Simulation summary

a-In-Sn-O (In:Sn = 5:1) containing an H_i defect (155-atom sample no. 1) was studied in HISS + transition-state theory with r²SCAN prefactors (remark: a learned potential made the glass; the activation energy is too high, to judge by measurements on In-Ga-Zn oxides), where its activation energy for defect diffusion (charge +1, 100–400 °C) equals 1.48 eV and its base-10 logarithm of the diffusivity prefactor D_0 in cm²/s in the +1 charge state, 100–400 °C equals -1.6.

hydrogen interstitial defect in amorphous In-Ga-Zn oxide of metal composition In:Ga:Zn = 5:1:6 (162-atom sample no. 6) was studied in HISS + transition-state theory with r²SCAN prefactors (remark: a learned potential made the glass; the activation energy is too high, to judge by measurements), where its activation energy for defect diffusion (charge +1, 100–400 °C) equals 0.89 eV and its base-10 logarithm of the diffusivity prefactor D_0 in cm²/s in the +1 charge state, 100–400 °C equals -2.2.

Within HISS + transition-state theory with r²SCAN prefactors, hydrogen interstitial defect in amorphous In-Sn-Zn oxide of metal composition In:Sn:Zn = 1:1:1 (150-atom sample no. 4) (remark: a learned potential made the glass; the activation energy is too high, to judge by measurements on In-Ga-Zn oxides) is found to have an activation energy for defect diffusion (charge +1, 100–400 °C) of 1.37 eV and a base-10 logarithm of the diffusivity prefactor D_0 in cm²/s in the +1 charge state, 100–400 °C of -1.2.

Within HISS + transition-state theory with r²SCAN prefactors, a-In-Ti-O (In:Ti = 5:1) containing an H_i defect (155-atom sample no. 5) (remark: a learned potential made the glass; the activation energy is too high, to judge by measurements on In-Ga-Zn oxides) is found to have an activation energy for defect diffusion (charge +1, 100–400 °C) of 1.31 eV and a base-10 logarithm of the diffusivity prefactor D_0 in cm²/s in the +1 charge state, 100–400 °C of -0.8.

a-Sn-Zn-O (Sn:Zn = 1:2) containing an H_i defect (mean over samples) was studied in r²SCAN + transition-state theory (remark: a learned potential made the glass; the activation energy is too high, to judge by measurements on In-Ga-Zn oxides), where its activation energy for defect diffusion (charge +1, 100–400 °C) equals 1.04 eV.